Compound; Space group; System; Functional; Volume [Å³ per atom]
In2TeS; Pmn21; +1% uniaxial strain along [001]; r²SCAN; 30.0
AlBP2; P-4m2, No. 115; -; PET-OMat-S (machine-learned potential); 16.0
Hf3PdRu2; P4/mmm, No. 123; -; r²SCAN+rVV10; 17.1
zinc-blende MgSe; -; ε_biax = +3% in the (001) plane; r²SCAN+D3(BJ); 26.2
AlF6Pt; C2/m, No. 12; -; r²SCAN+rVV10; 12.0
CsAcF4; P4/mmm; -; PBEsol+SOC; 20.5
Ge2Pd; Pnnm, No. 58; -; GAM; 18.9
LaLuO3; P3m1, No. 156; -; GGA-PBEsol; 14.3